Calculated properties

| Compound | System | Theory | Remark | Result |
|---|---|---|---|---|
| reaction of the OH⁻ anion with Al(NH2)2(NH3)–NHAl(NH2)2(NH3) (model compound for AlN) that cleaves the Al–N linkage in water | 3 more waters included explicitly, 1 mol dm⁻³ etchant, proceeds by hydrolysis | ωB97M-V/SMD//B3LYP-D4 | this method missed its lab check; includes the metal's uptake of water; the metal may hold too few waters; forms with a further bridge, which can be much lower, were left out | electronic barrier to Al–N bond scission measured from the separated reactants -192.8 kJ mol⁻¹; ΔE_elec of the product complex vs. separated reactants -223.8 kJ mol⁻¹ |
| the aqueous oxidation of the Ge-Ge bond of GeH2(GeH3)-GeH3 (a cluster model of germanium) by HO2⁻ | 4 further explicit waters, etchant at 1 mol/L, one-step oxidation | ωB97M-V/SMD//B3LYP-D4 | this method missed its lab check; probably too high, as this functional overestimates saddles with a long O-O bond | electronic energy of the transition state relative to the separated reactants (2 Ge-O bonds form, Ge-Ge breaks, O-O breaks and H transfer) 74.8 kJ/mol |